{"compound": "L10 NiPd", "space_group": "P4/mmm", "method": "r2SCAN", "remark": "without LO-TO splitting", "highest zone-center phonon [cm-1]": 249}